Calculated properties

TASK gives Sb substituting for P (site 2 of 5) in a sheet of AsP5 (1 in 25) (remark: doubtful) an ionization energy of 5.15 eV. r2SCAN gives the neutral Cu(Al) defect in Al₂CuCoIr₂Ti₂ (P-4m2) (supercell size: 32 atoms) a density of states within about 0.4 eV of the Fermi level of 0.473 states/eV per atom, a spin polarisation near the Fermi level of 30.35 %, a net spin moment of the cell of 4.385 μB and a largest spin moment on one atom of 1.436 μB. r2SCAN+D3(BJ) predicts that the Hg(Zn) defect (next to 3 S and 1 Te) in Zn₄SSeTe₂ (R3m) (site fraction 1/16) has a substitution energy of 0.91 eV. PET-MAD-S 1.6 (machine-learned potential) gives InSn2Se4 (I-42d) a lowest optical phonon at the zone centre (negative if imaginary) of 31.47 cm⁻¹. HLE16 predicts that CuBa₂LiP₂(11-20) (P-6m2) (6.4 Å thick) has an ionization energy of 3.39 eV. PBEsol predicts that NiO₂F (C222₁) has a density of states within about 0.4 eV of the Fermi level of 0.522 states/eV per atom. optB88-vdW predicts that Pt₂LaGe (Pnma) (remark: doubtful: it includes the strain energy of another functional's geometry) has a formation energy of -0.93 eV/atom. HISS predicts that In₃Ti₄Hf₂ (C2/m) has a density of states within about 0.4 eV of the Fermi level of 0.499 states/eV per atom. HSE06 gives Al₂CuNi(110) (Fm-3m) (4.1 Å thick) (remark: doubtful) a work function of 4.72 eV. rMS-RPBEl gives the (11-20) surface of C40 VSi2 (P6422) (5.3 Å film) (remark: doubtful: it includes the strain energy of another functional's geometry) a surface energy of 2.30 J/m2. r2SCAN+D3(BJ) gives TiGeO₄(100) (C2/m) (9.3 Å thick) an electron affinity of 4.04 eV. HSE03 gives the (101) surface of Ta5Rh4Pd (P4/mmm) (8.4 Å film) a work function of 4.04 eV.